Simulation summary

Within r2SCAN+rVV10, the reaction Ru(dmbd)(CO)3 → C9H9O3Ru* + H* (by C-H scission, on the surface's metal atoms; Ru(dmbd)(CO)3 = tricarbonyl(2,3-dimethylbutadiene)ruthenium) on bare cubic TaN(100), distorted (1.54 nm² cell) (remark: this method missed its lab check on barriers; a structure isn't fully relaxed; includes a rearrangement of the surface; its electronic state is in doubt; other bonds change too; the adsorbed molecule has a nearly broken bond; the ideal slab's distortion is peculiar to this cell) is found to have a reaction barrier from the adsorbed state of 1.33 eV.
The reaction Ru(tmm)(CO)3 → Ru(tmm)(CO)2* + CO* (Ru(tmm)(CO)3 = tricarbonyl(trimethylenemethane)ruthenium) at a full inhibitor layer of CF3C2H4SH (bound by CF3C2H4SH → C3H4SF3* + ½ H2; 5.6 per nm²), less one molecule per cell, on pristine TiN(100) (1.78 nm² periodic slab model) was studied in r2SCAN+rVV10 (remark: not checked against measurements; a structure isn't fully relaxed; from a constrained structure, not a true saddle; its electronic state is in doubt), where its reaction barrier from the adsorbed state equals 3.00 eV.
Within HSE06-D3(BJ)//r2SCAN+rVV10, the reaction MoCl5 → MoCl4* + Cl* on hydroxylated h-La2O3(0001) with 10.0 OH nm⁻² (1.20 nm² periodic slab model) (remark: r2SCAN+rVV10 missed its lab check on barriers; a higher saddle may lie on the way; a lower path may exist; includes a rearrangement of the surface; other bonds change too; the slab has a lower form; the surface has many forms, and lower ones may exist) is found to have a reaction barrier from the adsorbed state of 0.23 eV.
The reaction O-H* + Ru(acac)3 → O-Ru(acac)2* + Hacac (Ru(acac)3 = tris(acetylacetonato)ruthenium) on disordered RuO2/Ru(0001) with 3.8 OH nm⁻², a stand-in for ruthenium's native oxide (1.57 nm² periodic slab model) was studied in r2SCAN+rVV10 (remark: this method missed its lab check on barriers; one patch of a glass that a learned potential made), where its reaction barrier from the adsorbed state equals 1.29 eV and its energy of the transition state with respect to the separated reactants equals -0.57 eV.